DFT results

[DFT (PBEsol)] Ga2AlN2As (space group P3m1): bulk modulus B = 119 GPa
[DFT (PBEsol)] BeAl2SiN4 (space group No. 121): bulk modulus B = 211 GPa